Simulation summary

When Nb<sub>6</sub>NaO<sub>15</sub>F in Amm2 is calculated with DFT-HSE06, the volume per atom is 13 Å³/atom.

We ran DFT-r2SCAN on IrMnF<sub>6</sub> in R-3 and found that its volume per atom is 12 Å³/atom.